Calculated properties

[Boltzmann equation in PET-OMat, on a structure that the potential relaxed and DFT didn't] ErOI (P4/nmm), temperature: 300: wave-like tunneling fraction of κ_L at 300 K from the Boltzmann transport equation with a machine learning potential = 2 %, MLIP-BTE ratio of four-phonon to total scattering for heat-conducting modes at T = 300 K = 11 %, MLIP-BTE mean free path Λ_50 at 50% thermal conductivity accumulation at 300 K = 8.7 nm
[DFT-r2SCAN] SrPtO3 (Cmcm): magnetic moment per atom = 0.00 Bohr magnetons per atom
[DD-r2SCANH with spin-orbit coupling] normal spinel Mg2SnO4 (Fd-3m): minimum direct energy gap less the fundamental gap with the dielectric-dependent hybrid DD-r²SCANH = 0.00 eV
[r2SCAN+rVV10] Cs2LiVO4 (Cmc21): magnetic moment per atom = 0.00 Bohr magnetons per atom
[r2SCAN+rVV10] LiY2RuI2 (P-3m1): D_calc = 5.57 g/cm³, energy above the convex hull of competing phases = 95 meV per atom, cohesive energy (E_coh) = 4.21 eV/atom, total DOS at the Fermi energy = 0.39 per eV per atom
[r2SCAN+D4] Hg2Br (C2/m): calculated lowest direct bandgap = 0.73 eV
[the Bethe-Salpeter equation (on r2SCAN's bands)] AgMoO2(AsO4) (Pna21), gap: HSE06: S_1 exciton binding energy (BSE) = 0.874 eV, energy spacing from the lowest singlet exciton (S_1) to the first nondark one = 0.000 meV, singlet–triplet energy gap ΔE_ST = 164.7 meV
[r2SCAN+rVV10] K2CdSiTe4 (I-42m): cell volume per atom = 32.5 Å3/atom
[DFT-PBEsol] V2CAs MAX phase: phonon-limited resistivity along the most conductive direction at 300 K = 20.93 uOhm cm, electrical resistivity anisotropy ratio (max/min) = 1.57, phonon-limited electrical resistivity at 77 K from the Ziman formula = 2.01 uOhm cm, temperature coefficient of resistivity (TCR) due to electron-phonon scattering at 300 K = 0.43 % per K, electron mean free time in the Drude model at 300 K = 10.1 fs, PBEsol plasma energy = 4.19 eV
[DFT-r2SCAN] TlBa2PbO6 (R-3): magnetic moment per atom = 0.00 Bohr magnetons per atom
[DFT-r2SCAN] ThZnAsN (R-3m): D_calc = 8.37 g/cm³, energy above the convex hull of competing phases = -163 meV per atom, cohesive energy (E_coh) = 5.08 eV/atom
[DFT-r2SCAN] NiSn2 (I4/mcm): magnetic moment per atom = 0.00 Bohr magnetons per atom